Computed values

With r2SCAN-D4//PBE0-D3(BJ), we obtain for the gas-phase reaction Al(CH3)ClI → AlCl + CH3I (remark: not checked against measurements) a reaction enthalpy at 298 K of 281.2 kJ/mol.

Calculations on the insertion reaction TaCl5 + SiCl2 → Ta(SiCl3)Cl4 in the gas phase with r2SCAN-D4//ωB97X-D3(BJ) (remark: the same calculation in ωB97M-V missed its lab check on transition metals' reaction enthalpies) yield a reaction enthalpy at 298 K of -117.7 kJ/mol.

Calculations on the gas-phase reaction Ru(MeCp)2 → Ru(cyclo[C(CH2)CHCHCHCH])(MeCp) + H with ωB97M-V//PBE0-D3(BJ) (remark: not checked against measurements) yield a reaction enthalpy at 298 K of 387.2 kJ/mol.

With PBE0-D3(BJ), we obtain for the gas-phase reaction TiHF3 → TiF2 + HF (remark: not checked against measurements) a reaction enthalpy at 298 K of 276.0 kJ/mol and a reaction entropy at 298 K and 1 bar of 154 J/(mol K).

Calculations on the gas-phase reaction Co(acac)3 → Co(acac)2 + acac (acac: acetylacetonate) with ωB97M-V//PBE0-D3(BJ) (remark: not checked against measurements) yield a reaction enthalpy at 298 K of 177.7 kJ/mol.

With r2SCAN-D4//PBE0-D3(BJ), we obtain for the gas-phase reaction TiH(NMe2)3 → Ti(NMe2)2 + HNMe2 (remark: not checked against measurements) a reaction enthalpy at 298 K of 255.2 kJ/mol.

With PW6B95-D3(BJ)//ωB97X-D3(BJ), we obtain for the gas-phase conversion of YCl3 to Y(SiH3)Cl2 via silylation by Si2H6 with release of SiH3Cl (remark: not checked against measurements) a reaction enthalpy at 298 K of 140.2 kJ/mol.

Calculations on the bimolecular gas-phase addition step NH3 + MoO2Cl2 → MoO(NH2)(OH)Cl2 with r2SCAN-D4//ωB97X-D3(BJ) (remark: not checked against measurements) yield a reaction enthalpy at 298 K of 18.9 kJ/mol.

Calculations on the gas-phase reaction MoOF3 + H2 → Mo(O)HF2 + HF with ωB97M-V//PBE0-D3(BJ) (remark: not checked against measurements) yield a reaction enthalpy at 298 K of 65.4 kJ/mol, a Gibbs energy of reaction at 298 K and 1 bar of 61 kJ/mol, a Gibbs energy of reaction at 500 K and 1 bar of 57 kJ/mol and a Gibbs energy of reaction at 700 K and 1 bar of 54 kJ/mol.

Calculations on RhH(CO)3 + SiH2Cl2 → RhH(SiH2Cl)Cl(CO)3 (gas phase, oxidative addition) with PBE0-D3(BJ)//ωB97X-D3(BJ) (remark: the same calculation in ωB97M-V missed its lab check on transition metals' reaction enthalpies) yield a reaction enthalpy at 298 K of 6.5 kJ/mol.

With CCSD(T)//PBE0-D3(BJ), we obtain for the gas-phase reaction HfMe4 + H2O → HfMe3(OH) + CH4 (remark: not checked against measurements) a reaction enthalpy at 298 K of -198.1 kJ/mol.

With ωB97M-V//PBE0-D3(BJ), we obtain for the gas-phase reaction TiCp2Me2 + SiH4 → TiCp2HMe + SiH3Me (remark: not checked against measurements) a reaction enthalpy at 298 K of -32.2 kJ/mol, a Gibbs energy of reaction at 298 K and 1 bar of -41 kJ/mol, a Gibbs energy of reaction at 500 K and 1 bar of -46 kJ/mol and a Gibbs energy of reaction at 700 K and 1 bar of -51 kJ/mol.

Calculations on the gas-phase reaction CH3CH(CH3)CHC(CH3)CH3 → CH3C(CH3)CC(CH3)CH3 + H2 with rev-vdW-DF2//PBE0-D3(BJ) (remark: not checked against measurements) yield a reaction enthalpy at 298 K of 136.9 kJ/mol.

With CCSD(T)//ωB97X-D3(BJ), we obtain for the gas-phase abstraction TiCpCl3 + H → TiCpCl2 + HCl (remark: the same calculation in ωB97M-V missed its lab check on transition metals' reaction enthalpies) a reaction enthalpy at 298 K of -77.7 kJ/mol.

With PBE0-D3(BJ)//ωB97X-D3(BJ), we obtain for the gas-phase ligand exchange TaF5 + SiH(CH3)3 → TaHF4 + SiF(CH3)3 (remark: not checked against measurements) a reaction enthalpy at 298 K of 19.2 kJ/mol.

With PBE0-D3(BJ)//ωB97X-D3(BJ), we obtain for the gas-phase abstraction Ru(C2H5)Cp(CO)2 + H → Ru(CH3CH)Cp(CO)2 + H2 (remark: the same calculation in ωB97M-V missed its lab check on transition metals' reaction enthalpies) a reaction enthalpy at 298 K of -27.0 kJ/mol.